crystal & symmetry & case & functional & calculated band gap Eg [eV] & experiment \\
\hline
Ag₄BaSb₂(001) & No. 136 & slab thickness = 11.2 Å & GGA-PBEsol & 0.0 & - \\
indium(III) sulfide (In₂S₃) & No. 167 & (11-20) facet, slab thickness = 13.1 Å & HSE & 1.4 & bulk In2S3 (β, I41/amd): band gap 2.0 eV \\
PbCu₃Nb₁₂ & No. 202 & - & HSE & 0.0 & - \\
ZnAuY₂ & No. 225 & - & HSE & 0.0 & - \\